formula & symmetry & case & functional & remark & l = 1 component of the spin population in the atom's PAW sphere [electrons] \\
\hline
α-Al$_{2}$O$_{3}$ & - & iridium on the aluminum site, charge -2, spin 1, about C3 symmetry, nucleus: O with 3 Al at 1.77 to 1.89 Å and 1 Ir at 2.13 Å, 2.13 Å from the atom with the most spin, mean of 3 alike & HSE06 & this charge is never the stable one & 0.038 \\
AlN & - & pair made of lithium on the aluminum site and lithium on the aluminum site, charge -1, spin 1/2, about C1 symmetry, nucleus: N with 1 N at 1.40 Å, 1 Li at 1.95 Å and 2 Al at 1.95 Å, with the most spin & HSE06 & the ground state is unsure & 0.300 \\
HfZrO$_{4}$ & Pc & zinc on the hafnium site, polar orthorhombic phase, Hf and Zr in alternate (001) planes, charge -1, spin 1/2, about C1 symmetry, nucleus: O with 1 Zn at 2.09 Å, 1 Hf at 2.26 Å and 1 Zr at 2.28 Å, with the most spin & HSE06 & this charge is never the stable one & 0.683 \\
GaN & - & pair made of lithium on the gallium site and scandium on the gallium site, charge -1, spin 1/2, about C1 symmetry, nucleus: Li with 4 N at 1.95 to 2.36 Å, part of the defect, 2.36 Å from the atom with the most spin & HSE06 & - & 0.002 \\
rutile GeO2 & P42/mnm & Al on Ge's site next to Si on Ge's site, charge 0, spin 1/2, about Cs symmetry, nucleus: O with 1 Si at 1.78 Å and 2 Ge at 1.89 to 1.95 Å, 2.54 Å from the atom with the most spin, mean of 2 alike & HSE06 & - & 0.026 \\
monoclinic HfO$_{2}$ & P2$_{1}$/c & pair made of scandium on the hafnium site and titanium on the hafnium site, charge 0, spin 1/2, about C1 symmetry, nucleus: O with 2 Hf at 2.15 to 2.23 Å and 1 Sc at 2.19 Å, with the most spin & HSE06 & a lower, rearranged state exists & 0.647 \\